Compound	Space group	Functional	Remark	Formation energy per atom [eV atom⁻¹]
Ag1 Au1 Co1 In1	F4̄3m	DFT-r2SCAN	not the ground state	0.09